Br1 Cl3 Cu1 Rb2 in Aea2; r2SCAN+U+rVV10; field gradient Vzz (Cu): -12.3 ×10²¹ V/m²; field gradient's asymmetry (Cu): 0.02; quadrupole coupling size (Cu): 65.3 MHz; highest NQR line (Cu): 32.6 MHz; field gradient Vzz (Br): 24.6 ×10²¹ V/m²; field gradient's asymmetry (Br): 0.15
Rh1 Ru1 Si2 Sr1 in I-4m2; r2SCAN meta-GGA; elastic constant (C11): 229 GPa; elastic constant (C12): 89.5 GPa; elastic constant (C13): 45.0 GPa; elastic constant (C33): 89.9 GPa; elastic constant (C44): 72.1 GPa; elastic constant (C66): 113 GPa
C12H14N6O in Cc; r2SCAN+rVV10; field gradient Vzz (O): 18.8 ×10²¹ V/m²; field gradient's asymmetry (O): 1; quadrupole coupling size (O): 11.6 MHz; highest NQR line (O): 3.07 MHz
C1 Mn1 Pd1 Sc2 in P4/mmm; r2SCAN meta-GGA; interband ε2 (0.5 eV): 54; interband ε2 (0.75 eV): 35; interband ε2 (1 eV): 24; interband ε2 (1.25 eV): 16; interband ε2 (1.5 eV): 13; interband ε2 (2 eV): 9.3
C8H5Cl2NO2S4 in P-1; r2SCAN+rVV10; electrons per atom (filled shells, C 2p): 2.5; band centre from the valence band top (filled shells, C 2p): -5.90 eV; electrons per atom (filled shells, H 1s): 0.7; band centre from the valence band top (filled shells, H 1s): -5.56 eV; electrons per atom (filled shells, O 2p): 4.6; band centre from the valence band top (filled shells, O 2p): -4.20 eV
As1 Ba1 Cs1 Se4 in P21/m; r2SCAN+rVV10; energy of formation: -1.17 eV/atom
NaCl-type LaO; r2SCAN meta-GGA; colour CIELAB (L*): 88; colour CIELAB (a*): -13; colour CIELAB (b*): 39; colour CIELAB (C*): 41
Ca3 Ge8 Ni2 in Cmmm; r2SCAN meta-GGA; field gradient Vzz (Ni): -2.98 ×10²¹ V/m²; field gradient's asymmetry (Ni): 0.48; quadrupole coupling size (Ni): 11.7 MHz; highest NQR line (Ni): 6.05 MHz
AgAs2 in P21/c; r2SCAN meta-GGA; distance to the next valence band: 0.79 eV
Hf2MoIn in P4/mmm; r2SCAN meta-GGA; nearest neighbours (Hf–Mo): 2.86 Å; nearest neighbours (Hf–In): 3.06 Å
Mg1 O9 Sr3 Ta2 in P-3m1; r2SCAN meta-GGA; mean Bader basin volume (Sr): 16.3 Å³; mean Bader basin volume (Mg): 4.4 Å³; mean Bader basin volume (Ta): 8.7 Å³; mean Bader basin volume (O): 13.5 Å³
Co2 Cu1 Pd6 in Fmmm; r2SCAN meta-GGA; electrons per atom (filled shells, Co 3d): 7.5; band centre from the Fermi level (filled shells, Co 3d): -2.68 eV; electrons per atom (filled shells, Pd 4d): 9.4; band centre from the Fermi level (filled shells, Pd 4d): -2.75 eV; electrons per atom (filled shells, Cu 3d): 9.7; band centre from the Fermi level (filled shells, Cu 3d): -2.43 eV
Cs1 I4 In1 Rb2 in P2/m; r2SCAN+rVV10; nearest neighbours (In–I): 3.57 Å; nearest neighbours (Rb–I): 3.58 Å; nearest neighbours (Cs–I): 3.73 Å
C8H12Br4Se in P-1; r2SCAN+rVV10 shifted to the HSE06 gap; computed onset above band gap: 0.08 eV; onset of direct absorption at 10 per μm: 3.54 eV; direct absorption at 589 nm: 0.00 per μm; efficiency of an ideal solar cell 0.5 μm thick by direct absorption: 1.5 %
C14H24Cl12MnN8Nb6 in Fm-3m; r2SCAN+rVV10; bulk over shear modulus: 3.14; longitudinal sound speed: 4.26 km/s; transverse sound speed: 2.01 km/s; mean sound speed: 2.27 km/s; Debye temperature: 280 K; minimum lattice thermal conductivity: 0.80 W/(m K)
Cu3 O12 V4 Y1 in C2/m; r2SCAN+U; magnetisation: 0.12 T; spin polarisation at Fermi level: 100 %